crystal; space group; method; remark; Pugh ratio (K/G); compressional wave velocity [km/s]; transverse acoustic velocity [km/s]; average sound velocity [km/s]; θ_D [K]; κ_min [W/mK]
Ni9RhPt2; P4/mmm; r²SCAN; metallic, and in good metals electrons carry most of the heat; 2.30; 5.41; 2.84; 3.17; 415; 1.2
gadolinium iron silicide GdFeSi; #129; r²SCAN; metallic, and in good metals electrons carry most of the heat; 1.61; 4.59; 2.68; 2.97; 334; 0.79
Cu-Ag-Au-Al compound Cu2AgAu2Al2; #12; r²SCAN; metallic, and in good metals electrons carry most of the heat; 3.62; 4.04; 1.82; 2.05; 248; 0.71
K6Na2MnW6O24·12H2O; #166; r2SCAN+U; -; 3.03; 3.75; 1.79; 2.02; 263; 0.78